First-principles data

[r²SCAN] N impurity at the Σ9 (221)[1-10] symmetric tilt grain boundary in face-centered cubic Cu, one solute atom per 0.77 nm² (remark: only its sign was checked against measurements): Δ(2γ_int) per solute atom in the Rice-Wang model, solute at its most stable site on either fracture surface (negative = embrittling) = -0.37 eV, change in work of separation per unit area (solute at its most stable site on either fracture surface) = -0.08 J/m2